With DFT (r2SCAN), we obtain for ScNiP (210) [Pnma] (P termination above Sc) a specific surface energy of 1.40 J m⁻². Calculations on α-MnTe (101̄0) [P6₃/mmc] (Te termination above 2 Mn) with r2SCAN+rVV10 yield a specific surface energy of 0.62 J m⁻².